Zn4 adsorbed on single-layer 1T-HfS2, putative global minimum, unreacted with the surface
functional: PBEsol
remark: the same calculation in r2SCAN+rVV10 missed its lab check
energy released per atom when isolated adatoms aggregate into the cluster (positive if exothermic): 0.56 eV
binding energy of one atom to the rest of the adsorbed cluster, relative to an isolated adatom (positive if bound): 0.55 eV
per-atom energy with the bulk metal as zero: 0.78 eV
energy released per atom on forming the adsorbed cluster from free gas-phase atoms (positive if exothermic): 0.80 eV
energy to split into supported clusters of 2 and 2 atoms: 1.20 eV

Fe_3 on H-terminated Si(100)-(2×1), one H per dimer atom, lowest-energy isomer located, incl. any surface reaction
functional: r²SCAN+rVV10
remark: this method missed its lab check; an atom lies within the surface; it reacts with the surface, and a lower structure may well be missing
energy released per atom when isolated adatoms aggregate into the cluster (positive if exothermic): 0.10 eV
per-atom energy with the bulk metal as zero: 1.58 eV
energy released per atom on forming the adsorbed cluster from free gas-phase atoms (positive if exothermic): 3.31 eV

Ag_3 adsorbed on the (2×1) O/W(110) surface with 0.50 ML O in triply coordinated sites, putative global minimum, unreacted with the surface
functional: r²SCAN+rVV10
remark: this method missed its lab check
energy released per atom when isolated adatoms aggregate into the cluster (positive if exothermic): 0.16 eV
binding energy of one atom to the rest of the adsorbed cluster, relative to an isolated adatom (positive if bound): 0.26 eV
per-atom energy with the bulk metal as zero: 0.50 eV
energy released per atom on forming the adsorbed cluster from free gas-phase atoms (positive if exothermic): 2.67 eV

Al4 supported on trimethylsilylated α-cristobalite SiO2(101) with OSiMe3 and OH surface densities of 2.4 and 2.4 nm⁻², respectively, putative global minimum, unreacted with the surface
functional: rev-vdW-DF2
remark: the same calculation in r2SCAN+rVV10 missed its lab check; may include a change of the surface itself; an atom lies within the surface; includes the cost of raising sunken adatoms to the surface; rests on an intact structure that is metastable against reacting with the surface
energy released per atom when isolated adatoms aggregate into the cluster (positive if exothermic): 0.92 eV
binding energy of one atom to the rest of the adsorbed cluster, relative to an isolated adatom (positive if bound): 1.64 eV

a 3-atom Sb cluster on monolayer 1T-SnS2, lowest form found, unreacted with the surface
functional: r²SCAN+rVV10
remark: this method missed its lab check
energy released per atom when isolated adatoms aggregate into the cluster (positive if exothermic): 1.28 eV
binding energy of one atom to the rest of the adsorbed cluster, relative to an isolated adatom (positive if bound): 2.38 eV
energy released per atom on forming the adsorbed cluster from free gas-phase atoms (positive if exothermic): 2.08 eV

a 2-atom Sb cluster on Ag(111), lowest form found, unreacted with the surface
functional: PBEsol
remark: the same calculation in r2SCAN+rVV10 missed its lab check
energy released per atom when isolated adatoms aggregate into the cluster (positive if exothermic): 0.24 eV
binding energy of one atom to the rest of the adsorbed cluster, relative to an isolated adatom (positive if bound): 0.48 eV
energy released per atom on forming the adsorbed cluster from free gas-phase atoms (positive if exothermic): 3.23 eV

Sn_2 on bare Ge(100)-p(2×2) with tilted (buckled) dimers, putative global minimum, unreacted with the surface
functional: rev-vdW-DF2
remark: the same calculation in r2SCAN+rVV10 missed its lab check
energy released per atom when isolated adatoms aggregate into the cluster (positive if exothermic): 0.26 eV
binding energy of one atom to the rest of the adsorbed cluster, relative to an isolated adatom (positive if bound): 0.53 eV

In_2 cluster on the clean TaC(100) surface, putative global minimum, unreacted with the surface
functional: PBEsol
remark: the same calculation in r2SCAN+rVV10 missed its lab check
energy released per atom when isolated adatoms aggregate into the cluster (positive if exothermic): 0.26 eV
binding energy of one atom to the rest of the adsorbed cluster, relative to an isolated adatom (positive if bound): 0.52 eV
energy released per atom on forming the adsorbed cluster from free gas-phase atoms (positive if exothermic): 2.75 eV

2-atom Al cluster on TiN(111) capped by 1 ML F occupying the N sites of the following layer, putative global minimum, unreacted with the surface
functional: RPBE
remark: the same calculation in r2SCAN+rVV10 missed its lab check; the intact adatom is only metastable; rests on an intact structure that is metastable against reacting with the surface; an idealized termination
energy released per atom when isolated adatoms aggregate into the cluster (positive if exothermic): -0.06 eV
binding energy of one atom to the rest of the adsorbed cluster, relative to an isolated adatom (positive if bound): -0.11 eV

6-atom W cluster on the hydroxylated m-HfO2 (-111) surface, with terminal and bridging OH coverages of 2.3 and 2.3 nm⁻², putative global minimum, unreacted with the surface
functional: PBEsol
remark: the same calculation in r2SCAN+rVV10 missed its lab check; rests on an intact structure that is metastable against reacting with the surface; a lower structure may have been missed
energy released per atom when isolated adatoms aggregate into the cluster (positive if exothermic): 3.28 eV
per-atom energy with the bulk metal as zero: 2.97 eV
energy released per atom on forming the adsorbed cluster from free gas-phase atoms (positive if exothermic): 6.17 eV

Re_5 adsorbed on pristine β-Mo2N(001), putative global minimum, unreacted with the surface
functional: r²SCAN+rVV10
remark: this method missed its lab check; rests on an intact structure that is metastable against reacting with the surface; the slab's magnetism may be an artefact
energy released per atom when isolated adatoms aggregate into the cluster (positive if exothermic): 1.20 eV
binding energy of one atom to the rest of the adsorbed cluster, relative to an isolated adatom (positive if bound): 2.37 eV
per-atom energy with the bulk metal as zero: 1.64 eV
energy released per atom on forming the adsorbed cluster from free gas-phase atoms (positive if exothermic): 6.32 eV
energy to split into supported clusters of 3 and 2 atoms: 3.34 eV

a 6-atom Mg cluster on Ir(111), lowest form found, unreacted with the surface
functional: RPBE
remark: the same calculation in r2SCAN+rVV10 missed its lab check
energy released per atom when isolated adatoms aggregate into the cluster (positive if exothermic): -0.09 eV
binding energy of one atom to the rest of the adsorbed cluster, relative to an isolated adatom (positive if bound): -0.13 eV
per-atom energy with the bulk metal as zero: -0.76 eV
energy released per atom on forming the adsorbed cluster from free gas-phase atoms (positive if exothermic): 2.10 eV
energy to split into supported clusters of 4 and 2 atoms: -0.08 eV
energy to split into supported clusters of 3 and 3 atoms: -0.31 eV

a 2-atom Au cluster on bare NiAl(110), lowest form found, unreacted with the surface
functional: r²SCAN+rVV10
remark: this method missed its lab check
energy released per atom when isolated adatoms aggregate into the cluster (positive if exothermic): 0.04 eV
binding energy of one atom to the rest of the adsorbed cluster, relative to an isolated adatom (positive if bound): 0.08 eV
per-atom energy with the bulk metal as zero: 0.13 eV
energy released per atom on forming the adsorbed cluster from free gas-phase atoms (positive if exothermic): 3.69 eV

Cu_3 cluster on the clean distorted cubic TaN(100) surface, putative global minimum, unreacted with the surface
functional: r²SCAN+rVV10
remark: this method missed its lab check; the slab's magnetism may be an artefact; a soft, vacancy-free slab, unlike the real crystal
energy released per atom when isolated adatoms aggregate into the cluster (positive if exothermic): 0.57 eV

Mo(110)-supported Mg6 cluster, putative global minimum, unreacted with the surface
functional: RPBE
remark: the same calculation in r2SCAN+rVV10 missed its lab check; a larger cell may hold a lower, longer shape
energy released per atom when isolated adatoms aggregate into the cluster (positive if exothermic): 0.13 eV
binding energy of one atom to the rest of the adsorbed cluster, relative to an isolated adatom (positive if bound): 0.21 eV
per-atom energy with the bulk metal as zero: -0.49 eV
energy released per atom on forming the adsorbed cluster from free gas-phase atoms (positive if exothermic): 1.83 eV
energy to split into supported clusters of 4 and 2 atoms: 0.33 eV
energy to split into supported clusters of 3 and 3 atoms: 0.32 eV

a 3-atom Zn cluster on bare ZrN(100), lowest form found, unreacted with the surface
functional: r²SCAN+rVV10
remark: this method missed its lab check
energy released per atom when isolated adatoms aggregate into the cluster (positive if exothermic): 0.19 eV
per-atom energy with the bulk metal as zero: 0.56 eV
energy released per atom on forming the adsorbed cluster from free gas-phase atoms (positive if exothermic): 1.12 eV

Zn2 cluster adsorbed on monolayer MoSe2, putative global minimum, unreacted with the surface
functional: rev-vdW-DF2
remark: the same calculation in r2SCAN+rVV10 missed its lab check
energy released per atom when isolated adatoms aggregate into the cluster (positive if exothermic): 0.05 eV
binding energy of one atom to the rest of the adsorbed cluster, relative to an isolated adatom (positive if bound): 0.10 eV
per-atom energy with the bulk metal as zero: 0.90 eV
energy released per atom on forming the adsorbed cluster from free gas-phase atoms (positive if exothermic): 0.21 eV

Re2 cluster adsorbed on monolayer WS2, putative global minimum, unreacted with the surface
functional: HSE06+D3(BJ)//r²SCAN+rVV10
remark: the same calculation in r2SCAN+rVV10 missed its lab check; the intact adatom is only metastable; rests on an intact structure that is metastable against reacting with the surface
energy released per atom when isolated adatoms aggregate into the cluster (positive if exothermic): 1.53 eV
binding energy of one atom to the rest of the adsorbed cluster, relative to an isolated adatom (positive if bound): 3.06 eV

cluster of 2 Mg atoms on a 1L h-BN sheet, putative global minimum, unreacted with the surface
functional: HSE06+D3(BJ)//r²SCAN+rVV10
remark: the same calculation in r2SCAN+rVV10 missed its lab check
energy released per atom when isolated adatoms aggregate into the cluster (positive if exothermic): 0.09 eV
binding energy of one atom to the rest of the adsorbed cluster, relative to an isolated adatom (positive if bound): 0.17 eV
energy released per atom on forming the adsorbed cluster from free gas-phase atoms (positive if exothermic): 0.35 eV

supported Bi_5 cluster on hydroxylated α-Al2O3(0001) at a bridging-OH density of 15.3 nm⁻², putative global minimum, unreacted with the surface
functional: r²SCAN+rVV10
remark: this method missed its lab check
energy released per atom when isolated adatoms aggregate into the cluster (positive if exothermic): 1.72 eV
binding energy of one atom to the rest of the adsorbed cluster, relative to an isolated adatom (positive if bound): 1.15 eV
energy released per atom on forming the adsorbed cluster from free gas-phase atoms (positive if exothermic): 2.01 eV
energy to split into supported clusters of 3 and 2 atoms: 1.84 eV

Nb3 cluster adsorbed on monolayer WSe2, putative global minimum, unreacted with the surface
functional: PBEsol
remark: the same calculation in r2SCAN+rVV10 missed its lab check; the intact adatom is only metastable; a cluster changed between flat and heaped in this method
energy released per atom when isolated adatoms aggregate into the cluster (positive if exothermic): 2.18 eV
binding energy of one atom to the rest of the adsorbed cluster, relative to an isolated adatom (positive if bound): 3.89 eV

5-atom Bi nanocluster on bare Si-Co-Si-terminated CoSi2(111), putative global minimum, unreacted with the surface
functional: r²SCAN+rVV10
remark: this method missed its lab check; a larger cell may hold a lower, longer shape
energy released per atom when isolated adatoms aggregate into the cluster (positive if exothermic): -0.45 eV
binding energy of one atom to the rest of the adsorbed cluster, relative to an isolated adatom (positive if bound): -0.91 eV
energy released per atom on forming the adsorbed cluster from free gas-phase atoms (positive if exothermic): 3.35 eV
energy to split into supported clusters of 3 and 2 atoms: -0.82 eV

Mo_4 cluster on the bare (0001) surface of hexagonal La2O3, putative global minimum, unreacted with the surface
functional: rev-vdW-DF2
remark: the same calculation in r2SCAN+rVV10 missed its lab check; a much lower form may have been missed; the program warned about an electronic state; the flat form isn't level
energy released per atom when isolated adatoms aggregate into the cluster (positive if exothermic): 2.92 eV
binding energy of one atom to the rest of the adsorbed cluster, relative to an isolated adatom (positive if bound): 3.86 eV
per-atom energy with the bulk metal as zero: 2.66 eV
energy released per atom on forming the adsorbed cluster from free gas-phase atoms (positive if exothermic): 4.10 eV
energy to split into supported clusters of 2 and 2 atoms: 2.85 eV

Rh(111)-supported Pd3 cluster, putative global minimum, unreacted with the surface
functional: RPBE
remark: the same calculation in r2SCAN+rVV10 missed its lab check
energy released per atom when isolated adatoms aggregate into the cluster (positive if exothermic): 0.18 eV
binding energy of one atom to the rest of the adsorbed cluster, relative to an isolated adatom (positive if bound): 0.35 eV
energy released per atom on forming the adsorbed cluster from free gas-phase atoms (positive if exothermic): 2.87 eV